r2SCAN+rVV10 predicts that an N atom (in C2H6N; bonded to 2 C, and to Ti of the surface; one of 2 alike) of reacted Sn(NMe2)4 (split into C2H6NSn (on Si and Ti), 2 × C2H6N (on Ti) and C2H6N (on Si)) on pristine (001) facet of C54-type TiSi₂ (0.64 nm⁻² coverage) (remark: the thin slab distorts; the surface is metastable, as it has a lower form; other products may be lower) has a length of the N–C bond of 1.46 Å, a N(adsorbate)-Ti(surface) bond distance of 2.01 Å and a height h above the top non-H atom of the adsorbate-free slab of 2.2 Å.